First-principles data

According to PBEsol, IrCoNi₂Si₄ (Pm, #6) has an average distance from the Co site to its 10 nearest neighbors of 2.503 angstrom.
At the PBE+D3(BJ) level, HfVPtSe₆ (P3m1, #156) shows an enthalpy of formation of -0.75 eV atom⁻¹.
According to PBE, B2 WMo (+0.75% biaxial strain in the (001) plane) has a frequency of the lowest Γ-point optical mode (negative values denote imaginary frequencies) of 177.6 cm^-1.
According to SevenNet-l3i5 (machine-learned potential), bcc aluminum has an E − E_fcc of 64.09 meV per atom.